Simulation summary

PBE0-D3(BJ)/SMD//B3LYP-D4 run on aqueous Si–O scission in a Si(OSiH3)(OH)2-OSiH3 cluster used to model SiO2 (H2O as the attacking species, F⁻ as the assisting anion), 3 further explicit waters, etchant at 1 mol/L, associative path (remark: this method missed its lab check) finished: ΔGRC relative to isolated reactants (T = 25 °C) = 4.9 kJ mol⁻¹, relative Gibbs energy of TS1 (Si-O formation, 25 °C, separated reactants taken as zero) = 62.9 kJ mol⁻¹, Gibbs energy change from the separated reactants to the first intermediate (adduct) at 25 °C = 58.1 kJ mol⁻¹, ΔG(separated reactants → TS2) at 25 °C (H transfer) = 63.4 kJ mol⁻¹, relative free energy at 25 °C of the adduct formed as the second intermediate, with the sum of the isolated reactants set to zero = 54.6 kJ mol⁻¹, G_rel of the 3rd TS (H transfer, T = 25 °C, zero at separated reactants) = 70.5 kJ mol⁻¹